Simulation summary

Crystal  Space group  System  Method  Result
BeMg3Se2Te2  Pmm2  -  r2SCAN  mean atomic volume 27.2 Å³ per atom
Mg3BeTe4 (magnesium beryllium telluride)  P-43m  -  PBEsol  mean atomic volume 30.2 Å³ per atom
Ag2Al2STeSe2  C2  -  HSE06  average distance from Te to its 4 nearest neighbors 2.697 angstrom; average distance from Se to its 4 nearest neighbors 2.554 angstrom
Zn2SSe  P3m1  at a pressure of 4 GPa  LDA+U  calculated bandgap energy 2.07 eV
Cs2Pb2I2Cl3Br  Amm2  under +5.4% shear between [100] and [001]  HSE06  average nearest-neighbor distance ⟨d_NN⟩ 3.118 angstrom; shortest Br–neighbor distance in the first coordination shell 3.037 angstrom; maximum first-shell bond length around bromine 3.037 angstrom
InBN2  P-4m2  -0.75% (110) biaxial strain  PBEsol  minimum optical phonon frequency ω_min at the Γ point (imaginary modes negative) 243.5 cm^-1; orientation-averaged phonon thermal conductivity at 300 K 40.78 W m⁻¹ K⁻¹; phonon thermal conductivity perpendicular to the c-axis at 300 K 43.96 W m⁻¹ K⁻¹; c-axis phonon thermal conductivity κ_ph at T = 300 K 34.41 W m⁻¹ K⁻¹; κ_l,avg (300 K, no isotope scattering) 41.16 W m⁻¹ K⁻¹
NaInH4  Cmcm  -  HSE06  calculated bandgap energy 5.24 eV
Nb8AsP7  Cmm2  -  MACE-MPA-0 (machine-learned potential)  mean atomic volume 15.8 Å³ per atom